Calculated properties

Within r2SCAN+rVV10, La2Pd2Te (space group P4/mbm) is found to have an absolute value of the nuclear quadrupole coupling constant of palladium of 142 MHz, a highest NQR transition frequency for Pd of 41.3 MHz, an electric field gradient Vzz at Te of -26.3 ×10²¹ V/m² and an EFG asymmetry parameter η at the Te site of 0.00.
Within r2SCAN+U, Na3Cr3GeO8 (space group R-3m, #166) is found to have an absolute value of the nuclear quadrupole coupling constant of chromium of 6.29 MHz, a highest NQR transition frequency for Cr of 3.30 MHz, an electric field gradient Vzz at Ge of 2.55 ×10²¹ V/m², an EFG asymmetry parameter η at the Ge site of 0.04, an absolute value of the nuclear quadrupole coupling constant of germanium of 12.1 MHz and a highest NQR transition frequency for Ge of 2.02 MHz.